Computed values

| Crystal | Symmetry | System | Theory | Seebeck coefficient at 600 K and an electron concentration of 10¹⁹ cm⁻³ in the constant relaxation time approximation [uV/K] | Conductivity mass of electrons (n = 10¹⁹ cm⁻³, T = 600 K) [m_0] | N_v*K* for 10¹⁹ electrons/cm³ at T = 600 K | Maximum n-type power factor at 600 K (τ = 10 fs) [μW/(cm K²)] | Best-axis power factor S²σ at optimal electron doping at 600 K for a relaxation time of 10 fs [μW/(cm K²)] | n-type PF_best/PF_worst at 600 K and the optimal doping for the best axis |
|---|---|---|---|---|---|---|---|---|---|
| CdZnGe2P4 | I-4 | temperature: 600, bands: hse06, doping: 19 | Boltzmann transport at a constant relaxation time (r2SCAN's bands fitted to HSE06's, with spin-orbit coupling) | -333 | 0.30 | 3.3 | 54.1 | 62.5 | 1.5 |
| orthorhombic K2Te3 | #62 | temperature: 600, bands: hse06, doping: 19 | Boltzmann transport at a constant relaxation time (r2SCAN's bands fitted to HSE06's, with spin-orbit coupling) | -417 | 0.35 | 6.8 | 42.8 | 105.0 | 405.4 |
| AgMgGaTe3 | Cm | temperature: 600, bands: hse06, doping: 19 | Boltzmann transport at a constant relaxation time (r2SCAN's bands fitted to HSE06's, with spin-orbit coupling) | -305 | 0.26 | 2.9 | 22.5 | 66.0 | 63.4 |
| Ag2BeSiTe4 | I-4 | temperature: 600, bands: hse06, doping: 19 | Boltzmann transport at a constant relaxation time (r2SCAN's bands fitted to HSE06's, with spin-orbit coupling) | -331 | 0.42 | 1.9 | 16.1 | 19.7 | 2.2 |